DFT results

| compound | space group | case | functional | remark | result |
|---|---|---|---|---|---|
| Ca2LaN2 | R-3m | neutral V_{La} defect, 35-atom cell, from the pure elements | rVV10 | - | E_f 4.4 eV |
| Pd10SeS | P-1 | - | MS-B86bl | - | calculated band gap 0.0 eV |
| In3AlP2As2 | C2 | neutral Al vacancy, 32-atom cell | DFT (r2SCAN) | - | average nearest-neighbor outward relaxation at the defect site -0.162 Å; max. displacement of host atoms 0.243 Å |
| Ru5AuGa6 | Immm | (001) surface, 12.7 Å film | r²SCAN+rVV10+SOC | doubtful: it includes the strain energy of another functional's geometry | E_surf 2.2 J/m^2 |
| KCu4S3 | P4/mmm | Y substituting for K, 1 in 4 | DFT (PBEsol) | - | substitution energy -1.1 eV |
| CaPd4Ga2Al | R-3m | - | DFT (PBEsol) | - | electronic DOS in a window of about ±0.2 eV centered on the Fermi energy 0.382 states/eV per atom |
| PtCu6 | R-3m | - | MS-PBEl | - | electronic DOS in a window of about ±0.2 eV centered on the Fermi energy 0.309 states/eV per atom |
| YCoSi | P4/nmm | - | DFT-LDA | - | electronic DOS in a window of about ±0.2 eV centered on the Fermi energy 0.789 states/eV per atom |
| (110) MnFe2PtNi2 surface | P4mm | 5.6 Å film | DFT (PBEsol) | not the ground state | electronic DOS in a window of about ±0.2 eV centered on the Fermi energy 0.936 states/eV per atom; maximum spin magnetic moment on a single atom 3.990 Bohr magnetons |
| Sc2Rh5P2 | P4/mmm | neutral V_{P} defect, 36-atom cell | hybrid DFT (HSE06) | - | electronic DOS in a window of about ±0.4 eV centered on the Fermi energy 0.431 states/eV per atom |
| IrNiO4 | - | (010) film, about 12 Å thick ({110} on the underlying tetragonal axes), with C for the outermost O | DFT (r2SCAN) | doubtful: the cell isn't fully relaxed | work function Φ 5.3 eV |
| (11-20) CoAuIn surface | P3m1 | 4.4 Å film | hybrid DFT (HSE06) | - | electronic DOS in a window of about ±0.2 eV centered on the Fermi energy 0.388 states/eV per atom; spin polarization near EF 0.87 %; maximum spin magnetic moment on a single atom 2.047 Bohr magnetons |